| Compound | Case | Method | Remark | Result |
|---|---|---|---|---|
| one Si atom replacing C in the vicinity of the SiO2/4H-SiC(11-20) interface | 6.8 Å into the 4H-SiC from interface 2, at a site bonded to 4 Si | HSE06 | one site in one model | M_tot (spin) for charge state 0 0.00 μ_B; d(Si–Si), shortest bond of the Si atom, q = 0 2.15 Å; IAO atomic charge of Si for the defect in charge state 0 -0.27 e |
| near-interface Sn_Ga plus H in an a-SiO2/a-InGaZnO4 stack | 0.2 Å into the amorphous InGaZnO4 from interface 1 | HSE06 | one site in one model | M_tot (spin) for charge state +2 0.00 μ_B |